Within HSE06, a defect pair of an interstitial hydrogen atom and an oxygen interstitial in monoclinic hafnia [P2<sub>1</sub>/c, monoclinic] (net spin 1 μB at charge -2 and 0 μB at charge -3, in a metastable form at charge -3) (remark: one charge is never the lowest (negative U); the pair isn't bound at some charges; such energies were too low in their lab check) is found to have a vertical optical transition energy for electron ionization at q = -3 of 4.78 eV.

Within HISS, technetium substituting for zirconium in monoclinic zirconium dioxide (net spin 0 μB at charge +3 and 1 μB at charge +2) (remark: the host also self-traps holes; such values missed their lab check) is found to have a vertical optical ionization energy, hole to the valence band, initial charge state +3 of 1.79 eV.

N on O's site next to a vacancy of Ga in β-Ga2O3 [C2/m] (on the Ga site with 4 O neighbours at a mean 1.84 Å and the O site with 3 Ga neighbours at a mean 1.87 Å, net spin 2 μB at charge 0 and 1 μB at charge -1) was studied in HSE06 (remark: one charge is never the lowest (negative U); such energies were too low in their lab check), where its vertical optical transition energy for electron ionization at q = -1 equals 2.87 eV.